Calculated properties

formula  case  method  remark  isotropic ⁶⁹Ga hyperfine coupling a [MHz]  axial ⁶⁹Ga hyperfine coupling b (A∥ = a + 2b) [MHz]
gallium nitride  Pd substituting for Ga (Pd_Ga), charge 0, spin 3/2, about C3v symmetry, nucleus: Ga with 4 N at 1.94 to 1.95 Å, 3.21 Å from the atom with the most spin, mean of 3 alike  DD-PBE0 on HSE06 geometries  the isotropic part lacks core polarization  -7.26  0.80